Calculations on diffusion of the interstitial C along the Σ5 (310)[001] symmetric tilt grain boundary in θ-CuAl2 with RPBE (remark: not checked against measurements; some host atoms leave their sites in the lowest form) yield an E_segr vs the same defect in bulk CuAl2 (<0 = bound) of -0.23 eV.